Relaxed structures from a DFT study of B on Ga's site at the As core of the Lomer edge dislocation in GaAs (F-43m)

They can include metastable forms and reference structures, such as a clean host or a free molecule. Learned potentials proposed many of the starting structures, and made any amorphous part.

The defect in the dipole's cell (As280BGa279, charge +2), relaxed in r2SCAN:
560
Lattice="19.9079 -20.1493 -2.0116 19.9108 20.1493 1.9971 0 0 16.0337" pbc="T T T"
Ga 27.836 -0.536 -0.059
Ga 19.942 -18.006 -0.009
As 22.038 -16.569 -0.011
As 18.065 -16.512 -0.01
Ga 20.446 -12.253 -0.011
Ga 24.438 -12.289 -0.011
Ga 16.55 -12.143 -0.008
Ga 12.616 -12.005 -0.026
As 26.516 -10.889 -0.01
As 18.535 -10.755 -0.009
As 22.46 -10.816 -0.011
As 10.617 -10.673 -0.007
As 14.625 -10.695 -0.018
Ga 8.62 -6.674 0.002
Ga 12.604 -6.675 -0.008
Ga 16.511 -6.568 -0.009
Ga 20.384 -6.482 -0.008
Ga 24.393 -6.467 -0.008
Ga 28.476 -6.379 -0.01
Ga 32.579 -6.382 -0.01
As 10.615 -5.367 -0.002
As 6.714 -5.227 0.002
As 14.514 -5.226 -0.005
As 18.368 -5.042 -0.006
As 22.329 -5.03 -0.007
As 26.369 -4.968 -0.01
As 34.689 -4.979 -0.011
As 30.526 -4.852 -0.009
Ga 9.388 -1.246 -0.003
Ga 11.825 -1.249 0.001
Ga 5.537 -0.828 0
Ga 15.682 -0.828 -0.003
Ga 1.523 -0.746 0
Ga 19.701 -0.746 -0.006
Ga 23.731 -0.704 -0.006
Ga 37.302 -0.701 -0.014
Ga 33.195 -0.611 -0.022
Ga 28.785 2.7 1.918
As 19.546 -19.405 1.996
Ga 18.291 -15.097 1.994
Ga 22.259 -15.146 1.994
As 20.329 -13.674 1.994
As 24.348 -13.744 1.993
As 16.471 -13.522 1.994
Ga 18.542 -9.364 1.995
Ga 22.468 -9.369 1.994
Ga 26.509 -9.397 1.994
Ga 10.616 -9.332 1.998
Ga 14.629 -9.345 1.987
As 8.605 -8.019 2.004
As 12.628 -8.018 1.996
As 16.581 -7.942 1.992
As 20.481 -7.903 1.996
As 24.475 -7.928 1.995
As 28.517 -7.876 1.995
Ga 10.605 -4.038 2.002
Ga 6.828 -3.868 2.008
Ga 14.39 -3.866 1.997
Ga 18.172 -3.632 1.998
Ga 22.146 -3.599 1.997
Ga 26.253 -3.488 1.977
Ga 34.823 -3.519 1.991
Ga 30.528 -3.345 1.988
As 8.781 -2.523 1.999
As 12.438 -2.524 2.008
As 5.104 -2.22 2.004
As 16.12 -2.218 2.002
As 20.059 -2.15 1.999
As 24.07 -2.115 1.997
As 36.984 -2.12 1.991
As 28.251 -1.96 1.957
As 32.822 -2.015 1.988
Ga 8.181 1.901 2
Ga 13.038 1.899 2.006
Ga 4.048 2.093 2.002
Ga 17.177 2.089 2.004
Ga 21.195 2.14 2.003
Ga 25.134 2.204 2.001
Ga 35.913 2.204 1.989
Ga 32.239 2.677 1.971
As 10.614 3.097 2.003
As 6.238 3.458 1.999
As 14.99 3.451 2.007
As 19.101 3.573 2.005
As 23.073 3.633 2.003
As 26.765 3.942 1.993
As 34.268 3.927 1.987
As 30.521 4.29 1.992
Ga 8.603 7.713 2.002
Ga 12.634 7.711 2.003
Ga 16.708 7.852 2.003
Ga 20.703 7.886 2.001
Ga 24.617 7.974 1.978
Ga 28.512 8.17 1.995
As 10.619 9.236 2.002
As 14.631 9.255 2.002
As 18.689 9.321 2.003
As 22.626 9.368 1.992
As 26.507 9.47 1.996
Ga 24.627 13.581 2.001
Ga 16.757 13.673 2.001
Ga 20.761 13.662 2
As 18.815 15.115 1.999
As 22.771 15.106 1.999
Ga 19.946 -18.006 4
As 22.04 -16.569 3.998
As 18.069 -16.512 3.999
Ga 20.449 -12.251 3.999
Ga 24.439 -12.288 3.998
Ga 16.549 -12.147 4
Ga 12.633 -11.979 4.003
As 26.516 -10.887 4
As 18.535 -10.758 3.999
As 22.462 -10.813 3.999
As 10.617 -10.671 4.005
As 14.64 -10.679 4
Ga 8.62 -6.679 4.01
Ga 12.604 -6.678 4
Ga 16.507 -6.575 3.999
Ga 20.385 -6.48 4
Ga 24.4 -6.458 3.994
Ga 28.477 -6.374 3.997
Ga 32.58 -6.378 3.997
As 10.615 -5.371 4.006
As 6.714 -5.231 4.01
As 14.513 -5.228 4.003
As 18.365 -5.046 4.001
As 22.331 -5.027 4.001
As 26.377 -4.953 3.988
As 34.689 -4.976 3.996
As 30.527 -4.846 3.993
Ga 9.389 -1.247 4.005
Ga 11.825 -1.249 4.009
Ga 5.54 -0.828 4.008
Ga 15.68 -0.829 4.005
Ga 1.529 -0.747 4.008
Ga 19.7 -0.748 4.004
Ga 23.74 -0.699 4.002
Ga 37.315 -0.701 3.995
Ga 27.836 -0.612 3.995
Ga 33.224 -0.617 3.995
As 7.739 0.518 4.003
As 13.485 0.513 4.012
As 3.666 0.69 4.006
As 17.561 0.687 4.008
As 21.594 0.742 4.006
As 25.631 0.82 4.003
As 35.423 0.818 3.994
As 29.279 1.363 3.956
As 31.762 1.35 3.987
Ga 10.615 4.628 4.007
Ga 6.405 4.904 4.005
Ga 14.823 4.898 4.01
Ga 18.879 4.998 4.009
Ga 22.85 5.047 4.006
Ga 26.681 5.306 4.003
Ga 34.367 5.299 3.992
Ga 30.522 5.578 4.002
As 8.582 6.206 4.006
As 12.649 6.204 4.008
As 16.791 6.397 4.01
As 20.813 6.466 4.009
As 24.667 6.628 4.004
As 28.516 6.842 4.002
As 32.533 6.836 3.994
Ga 10.619 10.743 4.006
Ga 14.639 10.748 4.006
Ga 18.68 10.769 4.007
Ga 22.608 10.769 3.998
Ga 26.504 10.814 4.002
As 16.674 12.212 4.006
As 20.668 12.232 4.001
As 24.555 12.211 4.003
As 12.63 12.27 4.006
Ga 19.002 16.546 4.004
Ga 22.965 16.517 4.004
As 21.081 17.998 4.002
As 19.545 -19.406 6.004
Ga 18.291 -15.098 6.003
Ga 22.259 -15.146 6.003
As 20.329 -13.675 6.002
As 24.348 -13.744 6.001
As 16.471 -13.522 6.006
Ga 18.543 -9.364 6.002
Ga 22.473 -9.363 6.003
Ga 26.509 -9.393 6.003
Ga 10.617 -9.332 6.011
Ga 14.63 -9.344 6.011
As 8.606 -8.019 6.016
As 12.629 -8.018 6.007
As 16.582 -7.941 6.008
As 20.482 -7.902 6.004
As 24.481 -7.917 6.004
As 28.517 -7.871 6.003
Ga 10.604 -4.039 6.009
Ga 6.828 -3.868 6.015
Ga 14.39 -3.867 6.005
Ga 18.17 -3.633 6.005
Ga 22.145 -3.598 6.005
Ga 26.239 -3.512 6.004
Ga 34.825 -3.521 6.002
Ga 30.531 -3.36 6.003
As 8.781 -2.523 6.006
As 12.437 -2.525 6.016
As 5.105 -2.22 6.011
As 16.119 -2.218 6.01
As 20.057 -2.152 6.007
As 24.07 -2.116 6.006
As 36.987 -2.121 5.999
As 28.238 -2.011 6.003
As 32.826 -2.019 6.001
Ga 8.181 1.901 6.008
Ga 13.037 1.898 6.014
Ga 4.051 2.093 6.011
Ga 17.175 2.089 6.011
Ga 21.193 2.14 6.009
Ga 25.132 2.202 6.008
Ga 35.92 2.204 5.998
Ga 28.793 2.68 6.004
Ga 32.254 2.677 6.002
As 10.613 3.097 6.012
As 6.239 3.458 6.008
As 14.988 3.451 6.016
As 19.098 3.574 6.013
As 23.072 3.634 6.011
As 26.772 3.933 6.005
As 34.276 3.931 6
As 30.524 4.277 6.002
Ga 8.603 7.714 6.011
Ga 12.631 7.713 6.012
Ga 16.702 7.854 6.014
Ga 20.694 7.889 6.013
Ga 24.591 8.005 6.009
Ga 28.509 8.175 6.005
As 10.617 9.239 6.011
As 14.627 9.258 6.012
As 18.683 9.325 6.013
As 22.605 9.388 6.011
As 26.502 9.474 6.009
Ga 24.627 13.578 6.01
Ga 16.757 13.674 6.009
Ga 20.765 13.655 6.01
As 18.819 15.111 6.008
As 22.772 15.104 6.008
Ga 19.941 -18.007 8.009
As 22.038 -16.57 8.006
As 18.064 -16.513 8.008
Ga 20.447 -12.252 8.006
Ga 24.439 -12.288 8.006
Ga 16.55 -12.143 8.007
Ga 12.616 -12.004 8.031
As 26.516 -10.887 8.006
As 18.536 -10.755 8.007
As 22.461 -10.814 8.005
As 10.617 -10.673 8.017
As 14.625 -10.695 8.017
Ga 8.62 -6.674 8.018
Ga 12.604 -6.674 8.009
Ga 16.512 -6.567 8.008
Ga 20.386 -6.48 8.008
Ga 24.401 -6.457 8.013
Ga 28.477 -6.373 8.009
Ga 32.579 -6.378 8.01
As 10.616 -5.367 8.014
As 6.714 -5.227 8.018
As 14.514 -5.226 8.011
As 18.37 -5.041 8.011
As 22.331 -5.027 8.009
As 26.377 -4.952 8.02
As 34.688 -4.975 8.008
As 30.527 -4.846 8.013
Ga 9.389 -1.247 8.012
Ga 11.825 -1.25 8.017
Ga 5.54 -0.828 8.016
Ga 15.681 -0.829 8.014
Ga 1.529 -0.747 8.017
Ga 19.7 -0.748 8.012
Ga 23.74 -0.699 8.011
Ga 37.315 -0.701 8.003
Ga 27.837 -0.613 8.013
Ga 33.224 -0.618 8.007
As 7.739 0.517 8.011
As 13.485 0.513 8.021
As 3.666 0.69 8.014
As 17.561 0.687 8.016
As 21.594 0.741 8.012
As 25.631 0.82 8.011
As 35.423 0.818 8.002
As 31.762 1.35 8.016
Ga 10.615 4.628 8.016
Ga 6.405 4.903 8.013
Ga 14.823 4.898 8.019
Ga 18.879 4.997 8.017
Ga 22.85 5.047 8.015
Ga 26.681 5.306 8.007
Ga 34.367 5.299 8.006
Ga 30.522 5.579 8.003
As 8.582 6.206 8.015
As 12.649 6.204 8.017
As 16.791 6.397 8.019
As 20.813 6.466 8.018
As 24.668 6.628 8.014
As 28.516 6.842 8.007
As 32.533 6.836 8.006
Ga 10.619 10.746 8.015
Ga 14.638 10.75 8.016
Ga 18.679 10.771 8.018
Ga 22.608 10.77 8.025
Ga 26.504 10.814 8.016
As 16.674 12.214 8.016
As 20.668 12.233 8.019
As 24.555 12.211 8.016
As 12.629 12.274 8.015
Ga 19.003 16.545 8.011
Ga 22.966 16.517 8.012
As 21.083 17.998 8.01
As 29.279 1.362 8.05
As 19.536 -19.406 10.013
Ga 18.289 -15.099 10.012
Ga 22.258 -15.146 10.011
As 20.327 -13.676 10.01
As 24.348 -13.745 10.009
As 16.475 -13.516 10.012
Ga 18.544 -9.363 10.011
Ga 22.469 -9.369 10.01
Ga 26.509 -9.396 10.011
Ga 10.616 -9.327 10.018
Ga 14.635 -9.336 10.011
As 8.606 -8.013 10.023
As 12.63 -8.015 10.014
As 16.586 -7.936 10.012
As 20.482 -7.903 10.012
As 24.475 -7.927 10.011
As 28.517 -7.876 10.011
Ga 10.605 -4.037 10.018
Ga 6.828 -3.866 10.024
Ga 14.39 -3.865 10.014
Ga 18.173 -3.63 10.015
Ga 22.146 -3.599 10.014
Ga 26.254 -3.487 10.031
Ga 34.822 -3.518 10.013
Ga 30.527 -3.344 10.018
As 8.781 -2.522 10.015
As 12.438 -2.523 10.025
As 5.104 -2.218 10.02
As 16.12 -2.217 10.019
As 20.06 -2.149 10.018
As 24.07 -2.115 10.015
As 36.983 -2.119 10.008
As 32.822 -2.015 10.015
Ga 8.181 1.901 10.017
Ga 13.038 1.898 10.023
Ga 4.049 2.092 10.019
Ga 17.177 2.089 10.019
Ga 21.196 2.139 10.015
Ga 25.135 2.204 10.014
Ga 35.913 2.204 10.007
Ga 32.239 2.677 10.031
As 10.614 3.097 10.02
As 6.238 3.458 10.016
As 14.99 3.45 10.024
As 19.101 3.573 10.022
As 23.074 3.633 10.018
As 26.765 3.942 10.016
As 34.268 3.927 10.012
As 30.521 4.29 10.012
Ga 8.604 7.714 10.019
Ga 12.634 7.712 10.021
Ga 16.708 7.852 10.023
Ga 20.703 7.886 10.024
Ga 24.618 7.975 10.04
Ga 28.512 8.17 10.014
As 10.619 9.238 10.019
As 14.631 9.256 10.021
As 18.689 9.322 10.023
As 22.626 9.369 10.03
As 26.507 9.469 10.021
Ga 24.627 13.582 10.019
Ga 16.756 13.676 10.02
Ga 20.761 13.662 10.02
As 18.816 15.116 10.018
As 22.771 15.106 10.017
As 28.252 -1.959 10.051
Ga 28.786 2.7 10.087
Ga 19.933 -18.006 12.017
As 22.032 -16.57 12.014
As 18.052 -16.514 12.015
Ga 20.448 -12.253 12.014
Ga 24.439 -12.289 12.014
Ga 16.551 -12.142 12.016
Ga 12.631 -11.98 12.019
As 26.516 -10.889 12.015
As 18.537 -10.755 12.016
As 22.461 -10.815 12.014
As 10.619 -10.666 12.022
As 14.638 -10.68 12.016
Ga 8.62 -6.672 12.027
Ga 12.604 -6.674 12.017
Ga 16.511 -6.568 12.016
Ga 20.384 -6.481 12.017
Ga 24.394 -6.467 12.015
Ga 28.476 -6.379 12.016
Ga 32.579 -6.381 12.016
As 10.616 -5.367 12.023
As 6.714 -5.226 12.027
As 14.514 -5.226 12.02
As 18.368 -5.042 12.019
As 22.33 -5.029 12.017
As 26.369 -4.968 12.018
As 34.688 -4.978 12.015
As 30.526 -4.852 12.014
Ga 9.388 -1.246 12.022
Ga 11.825 -1.248 12.026
Ga 5.537 -0.828 12.025
Ga 15.682 -0.827 12.023
Ga 1.523 -0.746 12.025
Ga 19.702 -0.745 12.022
Ga 23.731 -0.705 12.019
Ga 37.301 -0.7 12.012
Ga 33.194 -0.611 12.024
As 7.737 0.518 12.02
As 13.487 0.513 12.029
As 3.663 0.69 12.023
As 17.565 0.687 12.024
As 21.599 0.741 12.019
As 25.617 0.814 12.016
As 35.403 0.818 12.01
As 31.713 1.36 12.047
Ga 10.618 4.628 12.024
Ga 6.405 4.903 12.021
Ga 14.83 4.897 12.028
Ga 18.893 4.994 12.028
Ga 22.871 5.043 12.027
Ga 34.374 5.308 12.007
As 8.583 6.206 12.023
As 12.654 6.203 12.025
As 16.801 6.394 12.028
As 20.829 6.461 12.028
As 24.719 6.584 12.049
As 28.523 6.841 12.021
As 32.507 6.803 12.039
Ga 10.619 10.743 12.024
Ga 14.639 10.748 12.024
Ga 18.68 10.77 12.026
Ga 22.605 10.775 12.025
Ga 26.506 10.818 12.023
As 16.675 12.212 12.024
As 20.666 12.236 12.023
As 24.555 12.213 12.023
As 12.63 12.27 12.023
Ga 19.001 16.548 12.022
Ga 22.965 16.518 12.021
As 21.081 17.999 12.018
Ga 27.836 -0.535 12.066
Ga 26.744 5.241 12.069
Ga 30.496 5.53 12.051
As 29.216 1.521 12.245
As 19.537 -19.406 14.021
Ga 18.288 -15.099 14.019
Ga 22.257 -15.146 14.018
As 20.327 -13.676 14.018
As 24.348 -13.745 14.018
As 16.475 -13.516 14.022
Ga 18.543 -9.363 14.02
Ga 22.469 -9.369 14.019
Ga 26.508 -9.397 14.019
Ga 10.616 -9.327 14.025
Ga 14.635 -9.336 14.02
As 8.606 -8.014 14.031
As 12.63 -8.015 14.023
As 16.586 -7.936 14.021
As 20.482 -7.903 14.021
As 24.475 -7.927 14.02
As 28.517 -7.877 14.02
Ga 10.604 -4.037 14.027
Ga 6.828 -3.866 14.033
Ga 14.389 -3.866 14.023
Ga 18.17 -3.631 14.023
Ga 22.143 -3.601 14.022
Ga 26.234 -3.513 14.021
Ga 34.822 -3.524 14.019
Ga 30.522 -3.36 14.019
As 8.781 -2.522 14.024
As 12.437 -2.523 14.033
As 5.103 -2.219 14.029
As 16.119 -2.218 14.027
As 20.058 -2.151 14.025
As 24.066 -2.118 14.023
As 36.98 -2.12 14.016
As 28.227 -2.008 14.02
As 32.815 -2.028 14.018
Ga 8.18 1.901 14.025
Ga 13.048 1.899 14.031
Ga 4.045 2.093 14.028
Ga 17.202 2.091 14.028
Ga 21.256 2.143 14.026
Ga 25.234 2.208 14.024
Ga 35.893 2.205 14.015
B 28.889 2.727 14.019
Ga 32.254 2.695 14.018
As 10.618 3.096 14.028
As 15.005 3.45 14.033
As 6.236 3.458 14.025
As 19.138 3.569 14.03
As 23.155 3.633 14.027
As 27.061 3.764 14.021
As 34.264 3.951 14.016
As 30.376 4.136 14.02
Ga 8.604 7.713 14.027
Ga 12.634 7.711 14.028
Ga 16.708 7.852 14.03
Ga 20.703 7.886 14.029
Ga 24.603 7.992 14.026
Ga 28.513 8.176 14.021
As 10.619 9.236 14.027
As 14.631 9.255 14.028
As 18.689 9.322 14.03
As 22.617 9.38 14.028
As 26.505 9.473 14.025
Ga 24.627 13.582 14.027
Ga 16.757 13.674 14.027
Ga 20.761 13.662 14.027
As 18.816 15.115 14.025
As 22.771 15.107 14.025
As 29.215 1.521 15.793
As 7.737 0.518 16.029
As 13.487 0.513 16.038
As 3.663 0.69 16.032
As 17.565 0.687 16.034
As 21.598 0.741 16.033
As 25.617 0.815 16.032
As 35.404 0.818 16.02
As 31.713 1.359 15.99
Ga 10.618 4.627 16.032
Ga 6.405 4.903 16.029
Ga 14.83 4.897 16.034
Ga 18.893 4.994 16.031
Ga 22.871 5.043 16.028
Ga 26.744 5.24 15.975
Ga 34.374 5.308 16.025
Ga 30.495 5.53 15.987
As 8.583 6.205 16.031
As 12.654 6.203 16.032
As 16.801 6.394 16.034
As 20.829 6.461 16.032
As 24.719 6.584 16.002
As 28.522 6.841 16.022
As 32.507 6.803 15.995
Ga 10.619 10.742 16.032
Ga 14.639 10.748 16.032
Ga 18.681 10.77 16.033
Ga 22.605 10.775 16.031
Ga 26.506 10.818 16.028
As 16.675 12.212 16.031
As 20.666 12.236 16.031
As 24.555 12.213 16.03
As 12.63 12.269 16.031
Ga 18.999 16.548 16.029
Ga 22.964 16.518 16.029
As 21.079 17.998 16.027
